Calculated properties

Q: What does PBE0@PBE give for cubic perovskite potassium niobate?
A: The calculated VBM–CBM gap is 4.09 eV.

Q: What does DFT (LDA) give for GaAlBN3 (Cmcm)?
A: The calculated VBM–CBM gap is 2.38 eV.

Q: What does PBE+D3(BJ) give for trigonal NbSTe (P3m1, no. 156) (remark: doubtful)?
A: The DOS within ~0.4 eV of E_F is 0.795 states/eV per atom.

Task: estimate the DFT (PBEsol) result for monoclinic Si8C3Ge5 (Cm, no. 8) (+1.2% (001) biaxial strain).
Answer: atomic volume 16.7 A^3/atom